Simulation summary

ScAlN2 (P3m1), at 15 GPa by PBE => volume 11.1 Å³/atom